Simulation summary

Q: What does r²SCAN give for CaPbCu6Al8O24 (Pm-3, no. 200)?
A: The ρ is 5.67 g/cm3 and the E_coh is 5.24 eV/atom.

Task: estimate the r²SCAN result for Na2Pt2CuAg (C2/m, no. 12).
Answer: magnetic moment 0.00 μB per atom

Task: estimate the r²SCAN result for W3TeS5 (Pnma).
Answer: lowest E_f (antisite pair) 9.27 eV

Q: What does r²SCAN give for Li3Ag2Sc3In2O10 (P-3m1, no. 164)?
A: The ΔE vs. competing phases is 37 meV per atom.